Formula & Symmetry & Functional & Bulk modulus K [GPa] \\
\hline
Zr4Sb2AsP & P-3m1 & r2SCAN & 117 \\